Calculated properties

initially bare Ge(100), with buckled dimers (p(2×2)), after adsorbing 3.1 HCl per nm², 1.28 nm² cell by r²SCAN+rVV10 (remark: from a provisional projection) → mean Cl-Ge ICOHP (added Cl bonded to 1 Ge) -6.21 eV, mean Cl-Ge bond order ICOBI (added Cl bonded to 1 Ge) 0.87